{"compound": "unimolecular decomposition of TiF₂Cl(g) to TiF₂(g) and Cl(g)", "method": "CCSD(T)//ωB97X-D3(BJ)", "remark": "not checked against measurements", "BDE(0 K) [eV]": 4.88}
{"compound": "gas-phase dissociation SeH(NHMe) → SeH + NHMe", "method": "CCSD(T)//ωB97X-D3(BJ)", "remark": "not checked against measurements", "BDE(0 K) [eV]": 2.20}
{"compound": "the gas-phase dissociation InH(OEt) → InH + OEt", "method": "PBE0-D3(BJ)//ωB97X-D3(BJ)", "remark": "not checked against measurements; a structure keeps a stray imaginary mode", "BDE(0 K) [eV]": 1.73}
{"compound": "unimolecular decomposition of GeI₃(g) to GeI₂(g) and I(g)", "method": "CCSD(T)//ωB97X-D3(BJ)", "remark": "not checked against measurements", "BDE(0 K) [eV]": 0.99}
{"compound": "unimolecular decomposition of Si₂H₃(g) to SiH₂Si(g) and H(g)", "system": "parent molecule: disilenyl radical", "method": "PBE0-D3(BJ)//ωB97X-D3(BJ)", "remark": "not checked against measurements", "BDE(0 K) [eV]": 2.83}
{"compound": "unimolecular decomposition of TeBr₃(g) to TeBr₂(g) and Br(g)", "method": "ωB97M-V//ωB97X-D3(BJ)", "remark": "not checked against measurements", "BDE(0 K) [eV]": 0.95}
{"compound": "gas-phase dissociation AlH(OiPr) → AlH + OiPr", "method": "PBE0-D3(BJ)//ωB97X-D3(BJ)", "remark": "not checked against measurements", "BDE(0 K) [eV]": 3.46}
{"compound": "gas-phase dissociation 4-ClC6H4NH2 → C6H5ClN (SMILES [NH]c1ccc(Cl)cc1) + H", "system": "parent molecule: 4-chloroaniline", "method": "CCSD(T)//ωB97X-D3(BJ)", "remark": "not checked against measurements", "BDE(0 K) [eV]": 3.86}
{"compound": "the gas-phase dissociation ZnMe(OH) → Zn(OH) + CH3", "method": "CCSD(T)//ωB97X-D3(BJ)", "remark": "not checked against measurements", "BDE(0 K) [eV]": 3.33}
{"compound": "gas-phase dissociation SiMe(NH2)2 → Si(NH2)2 + CH3", "method": "PBE0-D3(BJ)//ωB97X-D3(BJ)", "remark": "not checked against measurements", "BDE(0 K) [eV]": 1.76}
{"compound": "gas-phase dissociation Mo(O)MeCl → MoOCl + CH3", "method": "CCSD(T)//ωB97X-D3(BJ)", "remark": "not checked against measurements; some of this molecule's thresholds have a large triples correction", "BDE(0 K) [eV]": 2.76}
{"compound": "gas-phase dissociation SiMe(OH) → Si(OH) + CH3", "method": "PBE0-D3(BJ)//ωB97X-D3(BJ)", "remark": "not checked against measurements", "BDE(0 K) [eV]": 3.07}
{"compound": "removal of NH₂ from gaseous NiBr(NH₂) to leave NiBr", "method": "PBE0-D3(BJ)//ωB97X-D3(BJ)", "remark": "not checked against measurements", "BDE(0 K) [eV]": 3.07}
{"compound": "gas-phase dissociation As(SiMe3)Cl2 → AsCl2 + SiMe3", "method": "r2SCAN-D4//ωB97X-D3(BJ)", "remark": "not checked against measurements", "BDE(0 K) [eV]": 2.56}
{"compound": "the gas-phase dissociation Si(CH2tBu)(OMe)3 → Si(CH2tBu)(OMe)2 + OCH3", "method": "ωB97M-V//ωB97X-D3(BJ)", "remark": "not checked against measurements", "BDE(0 K) [eV]": 5.28}
{"compound": "the gas-phase dissociation CMe4 → CH2tBu + H", "system": "parent molecule: neopentane", "method": "r2SCAN-D4//ωB97X-D3(BJ)", "remark": "not checked against measurements", "BDE(0 K) [eV]": 4.12}
{"compound": "gas-phase dissociation RhCp(CO)(N2) → RhCp(CO) + N2", "method": "B2GP-PLYP-D3(BJ)//ωB97X-D3(BJ)", "remark": "not checked against measurements; a ground state's spin is unsure", "BDE(0 K) [eV]": 1.21}
{"compound": "gas-phase dissociation SiF3(OSiMe3) → SiF2(OSiMe3) + F", "method": "PBE0-D3(BJ)//ωB97X-D3(BJ)", "remark": "not checked against measurements", "BDE(0 K) [eV]": 6.79}
{"compound": "gas-phase dissociation MoCpMe → MoCp + CH3", "method": "r2SCAN-D4//ωB97X-D3(BJ)", "remark": "not checked against measurements", "BDE(0 K) [eV]": 2.82}
{"compound": "gas-phase dissociation InH2Me → InH2 + CH3", "method": "r2SCAN-D4//ωB97X-D3(BJ)", "remark": "not checked against measurements", "BDE(0 K) [eV]": 2.46}
{"compound": "the gas-phase dissociation OsOCl2 → OsCl2 + O", "method": "ωB97M-V//ωB97X-D3(BJ)", "remark": "not checked against measurements", "BDE(0 K) [eV]": 5.39}
{"compound": "unimolecular decomposition of MoO₂(NH₂)(g) to MoO(NH₂)(g) and O(g)", "method": "r2SCAN-D4//ωB97X-D3(BJ)", "remark": "not checked against measurements", "BDE(0 K) [eV]": 6.78}
{"compound": "unimolecular decomposition of SnOBr(g) to SnBr(g) and O(g)", "method": "B2GP-PLYP-D3(BJ)//ωB97X-D3(BJ)", "remark": "not checked against measurements", "BDE(0 K) [eV]": 3.27}
{"compound": "gas-phase dissociation SnCl2(NCMe) → SnCl2 + MeCN", "system": "NCMe: acetonitrile", "method": "CCSD(T)//ωB97X-D3(BJ)", "remark": "not checked against measurements", "BDE(0 K) [eV]": 0.58}
{"compound": "the gas-phase dissociation AsHPh → AsH + Ph", "method": "PBE0-D3(BJ)//ωB97X-D3(BJ)", "remark": "not checked against measurements", "BDE(0 K) [eV]": 3.08}
{"compound": "gas-phase dissociation YMe3 → YMe2 + CH3", "method": "r2SCAN-D4//ωB97X-D3(BJ)", "remark": "not checked against measurements", "BDE(0 K) [eV]": 2.57}
{"compound": "unimolecular decomposition of CoCl₂(PH₃)(g) to CoCl(PH₃)(g) and Cl(g)", "method": "ωB97M-V//ωB97X-D3(BJ)", "remark": "not checked against measurements", "BDE(0 K) [eV]": 3.43}
{"compound": "gas-phase dissociation TaF5(py) → TaF5 + pyridine", "system": "py: pyridine", "method": "PBE0-D3(BJ)//ωB97X-D3(BJ)", "remark": "not checked against measurements", "BDE(0 K) [eV]": 1.39}
{"compound": "gas-phase dissociation InCl(OiPr) → In(OiPr) + Cl", "method": "r2SCAN-D4//ωB97X-D3(BJ)", "remark": "not checked against measurements", "BDE(0 K) [eV]": 2.28}
{"compound": "the gas-phase dissociation ZrCl(OH)2 → Zr(OH)2 + Cl", "method": "PBE0-D3(BJ)//ωB97X-D3(BJ)", "remark": "not checked against measurements; a ground state's spin is unsure", "BDE(0 K) [eV]": 5.40}
{"compound": "unimolecular decomposition of ZrClBr₃(g) to ZrClBr₂(g) and Br(g)", "method": "ωB97M-V//ωB97X-D3(BJ)", "remark": "not checked against measurements", "BDE(0 K) [eV]": 4.07}
{"compound": "the gas-phase dissociation SnCl(NMe2)2 → Sn(NMe2)2 + Cl", "method": "B2GP-PLYP-D3(BJ)//ωB97X-D3(BJ)", "remark": "not checked against measurements", "BDE(0 K) [eV]": 2.20}